Simulation summary

We ran HSEsol on C54 TiSi2 [Fddd] (+2.4% uniaxial strain along [100], other dimensions held) and found that its minimum optical phonon frequency ω_min at the Γ point (imaginary modes negative) is 182.8 1/cm.
We ran rVV10 on MgPt3Se8 [R-3m, no. 166] and found that its minimum optical phonon frequency ω_min at the Γ point (imaginary modes negative) is 55.35 1/cm.
When Ba2MnH7 [Cm, no. 8] is calculated with r²SCAN, the minimum optical phonon frequency ω_min at the Γ point (imaginary modes negative) is 54.80 1/cm, the average electronic part of the relative permittivity is 4.360 and the zero-frequency electronic refractive index (directional average) is 2.088.
We ran BEEF-vdW on BeMgGe2As4 [I-42m, no. 121] and found that its minimum optical phonon frequency ω_min at the Γ point (imaginary modes negative) is 82.28 1/cm.